DFT results

## Pd3Cu3Si2 (Pmmm)
SevenNet-l3i5 (machine-learned potential) results
ΔEf: -0.30 eV atom⁻¹

## Pb2TiTaO6 (P4/mmm)
r2SCAN+rVV10 results
remark: doubtful: it includes the strain energy of another functional's geometry
ΔEf: -2.53 eV atom⁻¹

## CaTiO3 (P4mm)
SevenNet-l3i5+D3(BJ) (machine-learned potential) results
ΔEf: -3.18 eV atom⁻¹
expt.: CaTiO3 (Pnma): formation enthalpy = -1660.6 kJ/mol (298 K)

## WNbCN (Pm)
DFT (PBEsol) results
ΔEf: -0.43 eV atom⁻¹

## InBPSb (P3m1)
LAK results
ΔEf: 0.03 eV atom⁻¹

## ordered Sn0.25Si1.75C (P3m1)
rev-vdW-DF2 results
ΔEf: 0.13 eV atom⁻¹

## cubic Sb2O3
r2SCAN+D3(BJ) results
ΔEf: -1.49 eV atom⁻¹
expt.: formation enthalpy = -711.3 kJ/mol (cubic, 298 K)

## 2H-GaAs
DFT (PBE) results
ΔEf: -0.36 eV atom⁻¹
expt.: GaAs (F-43m): formation enthalpy = -17 kcal/mol (298 K)